DFT results

## Sr2NF (strontium nitride fluoride) in R-3m, #166
MVS results
calculated E_g^dir: 2.333 eV

## chalcopyrite ZnGeAs2 in I-42d
HSE06 results
calculated E_g^dir: 1.053 eV
measured: band gap 1.15 eV (chalcopyrite, 300 K)

## AsIn6P4Sb in Cm, #8, -3% equibiaxial strain in (010)
PBEsol results
remark: doubtful: the gap is so narrow that the bands may be crossed or inverted
calculated E_g^dir: 0.126 eV

## CdHgS3SeZn2 in Pm, #6, +2.4% equibiaxial strain in (001)
HSE06 results
calculated E_g^dir: 1.492 eV
strain energy E_s: 8.344 meV per atom
mean biaxial stress (tension positive): 2.348 GPa

## PbSe2Sn in Pmmn, #59
HSE06 results
calculated E_g^dir: 0.185 eV

## BeCdS4Zn2 in R3m, #160, -1.5% equibiaxial strain in (0001)
HSE06 results
calculated E_g^dir: 2.766 eV

## AgF3K2 in Immm, #71
DD-r2SCANH results
calculated E_g^dir: 7.103 eV

## La2O3 (lanthana) in R-3, #148
HSE06 results
calculated E_g^dir: 5.156 eV
measured: La2O3 (C-form, Ia-3): optical gap 5.6 eV (film, onset of strong absorption, UV absorption edge)